Calculated properties

TaB2(10-11) (P6/mmm)/Al(100) (Fm-3m) junction by r²SCAN+rVV10 => interfacial work of separation 2.31 J/m^2, closest atomic contact across the interface 2.17 Å, interfacial contact potential 0.163 eV
CuPN2(100) (I-42d)/CuI(111)A (F-43m) junction, fit 3 by r²SCAN+rVV10 => interfacial work of separation 0.800 J/m^2, closest atomic contact across the interface 1.90 Å, interface dipole potential step ΔV 0.740 eV
Sn2S3(001) (Pnma)/BaTi2O5(10-1) (C2) junction by r²SCAN+rVV10 => interfacial work of separation 0.805 J/m^2, closest atomic contact across the interface 2.18 Å, interface dipole potential step ΔV 0.678 eV
InPS4(100) (I-4)/Ga2O3(100) (C2/m) junction by r²SCAN+rVV10 => interfacial work of separation 0.214 J/m^2, closest atomic contact across the interface 2.90 Å, interface dipole potential step ΔV -0.401 eV